Calculated properties

At the ωB97M-V//r2SCAN+rVV10 level, the reaction EtOH → OEt* + H* (by O-H scission, opening one of the surface's Si-O bonds; EtOH = ethanol) on a-SiO₂ (4.1 OH/nm²) (1.45 nm² of surface per supercell) (remark: r2SCAN+rVV10 missed its lab check on barriers; a lower path may exist; one patch of a glass that a learned potential made; the slab has a lower form) shows an Ea from the adsorbed state of 1.45 eV and a ΔETS (vs. separated reactants) of 0.48 eV.
According to HSE06-D3(BJ)//r2SCAN+rVV10, the etch step Cl2(g) → Cl (on a further Si) + Cl (on a further Si), with the surface's Si-Si and Si-Si parted (the first reaction of Cl2 near the Si-Si back bond of (*Si)SiCl3; once the site has reacted with 2 HCl) on Si(111) terminated with one H per outermost Si atom (periodic surface cell, 1.15 nm² in area) (remark: r2SCAN+rVV10 missed its lab check on barriers; another bond may react more easily; its electronic state is in doubt) has an intrinsic activation energy (relative to the adsorbed reactant) of 1.06 eV, an apparent activation barrier relative to the separated reactants of 0.77 eV, a reverse reaction barrier of 1.58 eV and an overall barrier (largest rise from any state to a later one) of 1.06 eV.